First-principles data

r²SCAN predicts that In4As2PSb [I-4] (+1% biaxial strain in the (001) plane) (remark: doubtful: the gap is so narrow that the bands may be crossed or inverted) has a calculated band gap of 0.09 eV.

GGA-PBEsol gives hexagonal Nb4GeC2Sb [P-6m2] an energy of formation of -0.56 eV/atom.

WC gives rhombohedral ordered Cs1.5Li1.5As [R-3m] an energy of formation of -0.60 eV/atom.

HSE gives rhombohedral LiSmS2 [R-3m] a largest spin moment on one atom of 5.139 μB.

AM05 gives monoclinic Zr3Ta6BC2 [C2/m] (remark: doubtful: it includes the strain energy of another functional's geometry) an energy of formation of -0.34 eV/atom.

GGA-PBEsol predicts that trigonal K3Cl2Br [P-3m1] has a lowest optical phonon at the zone centre (negative if imaginary) of 65.17 cm⁻¹.

r²SCAN+D3(BJ) predicts that monoclinic CuAlTe2 [Pm] (pressurized to 1.5 GPa) has a calculated band gap of 0.86 eV. When CuAlTe2 (I-42d) at ambient pressure is measured, the band gap is 2.06 eV (approximate).

RPA@r²SCAN predicts that trigonal GeGaSbSe [P3m1] has an energy of formation of -0.27 eV/atom.